With G₀W₀@HSE06, we obtain for Na2CdOF2 (I4/mmm) a least direct gap by G0W0 from HSE06 of 5.32 eV and an excess of the least direct gap over the band gap by G0W0 from HSE06 of 2.11 eV. With G₀W₀@HSE06, we obtain for VCs₄S₅ (C2/m, #12) (start: HSE06) a least direct gap by G0W0 from HSE06 of 3.38 eV and an excess of the least direct gap over the band gap by G0W0 from HSE06 of 0.02 eV. Calculations on ScGeSeF₅ (Imma, #74) with G₀W₀@HSE06 yield a least direct gap by G0W0 from HSE06 of 4.90 eV and an excess of the least direct gap over the band gap by G0W0 from HSE06 of 0.30 eV. Calculations on In₃As₄Br₉ (R3m, #160) (start: HSE06) with G₀W₀@HSE06 yield a least direct gap by G0W0 from HSE06 of 2.56 eV and an excess of the least direct gap over the band gap by G0W0 from HSE06 of 0.00 eV. With G₀W₀@HSE06, we obtain for Na₄PbO₄ (sodium orthoplumbate) (Cmcm, #63) a least direct gap by G0W0 from HSE06 of 4.30 eV and an excess of the least direct gap over the band gap by G0W0 from HSE06 of 0.00 eV. With G₀W₀@HSE06, we obtain for SiAs₉ (C2/m, #12) (start: HSE06) a least direct gap by G0W0 from HSE06 of 2.60 eV and an excess of the least direct gap over the band gap by G0W0 from HSE06 of 0.03 eV. With G₀W₀@HSE06, we obtain for tetragonal scheelite bismuth orthovanadate a least direct gap by G0W0 from HSE06 of 3.73 eV and an excess of the least direct gap over the band gap by G0W0 from HSE06 of 0.08 eV. With G₀W₀@HSE06, we obtain for Bi₂TlK₂F₁₀ (P2₁/c, #14) a least direct gap by G0W0 from HSE06 of 5.08 eV and an excess of the least direct gap over the band gap by G0W0 from HSE06 of 0.12 eV. Calculations on ordered Rb₀.₅K₀.₅S (P6̄2m, #189) with G₀W₀@HSE06 yield a least direct gap by G0W0 from HSE06 of 4.67 eV and an excess of the least direct gap over the band gap by G0W0 from HSE06 of 0.19 eV. With G₀W₀@HSE06, we obtain for Al(N₃)₃ (aluminium azide) (Pm3̄m, #221) a least direct gap by G0W0 from HSE06 of 7.23 eV and an excess of the least direct gap over the band gap by G0W0 from HSE06 of 0.00 eV. With G₀W₀@HSE06, we obtain for Fr₈Te₃ (Pm3̄m, #221) (start: HSE06) a least direct gap by G0W0 from HSE06 of 0.62 eV and an excess of the least direct gap over the band gap by G0W0 from HSE06 of 0.27 eV. With G₀W₀@HSE06, we obtain for AgNaF₂ (R3̄m, #166) a least direct gap by G0W0 from HSE06 of 5.71 eV and an excess of the least direct gap over the band gap by G0W0 from HSE06 of 0.47 eV.